DFT results

DFT-PBEsol predicts that the (110) surface of SnSeTe in C2/m (15.1 Å film) has a mean nearest-neighbor separation of 2.742 angstrom, a geometric slab thickness excluding atomic radii of 14.10 angstrom and a separation of the closest pair of atoms of 2.569 angstrom.

DFT-PBEsol gives the (010) surface plane of cesium lithium cadmium oxide CsLiCd3O4 in Cm (7.5 Å slab) a mean nearest-neighbor separation of 2.122 angstrom, a geometric slab thickness excluding atomic radii of 6.190 angstrom and a separation of the closest pair of atoms of 1.865 angstrom.

hybrid DFT (HSE06) predicts that the (110) surface plane of beryllium thallium chloride BeTlCl3 in C2/m (20.4 Å slab) has a mean nearest-neighbor separation of 2.238 angstrom, a geometric slab thickness excluding atomic radii of 19.17 angstrom and a separation of the closest pair of atoms of 1.945 angstrom.

DFT (r2SCAN) predicts that the (110) surface of TiRuRhZn in F-43m (8.5 Å film) has a mean nearest-neighbor separation of 2.520 angstrom, a geometric slab thickness excluding atomic radii of 6.708 angstrom and a separation of the closest pair of atoms of 2.482 angstrom.